Computed values

formula; functional; remark; d(C_ads–Mo_surf), shortest [angstrom]; d(H_ads–Mo_surf), shortest [angstrom]; length of the longest C-H bond within the adsorbed species [angstrom]; maximum C–C bond distance in the adsorbate [angstrom]
CH3CHCH on Mo(321); rev-vdW-DF2; some starts fell apart, so it may be short-lived; 2.15; 2.02; 1.16; 1.53